{"formula": "CI3F", "sg": "Pnma", "xc": "PET-MAD-S 1.6+D3(BJ) (machine-learned potential)", "formation energy per atom [eV atom⁻¹]": -0.26}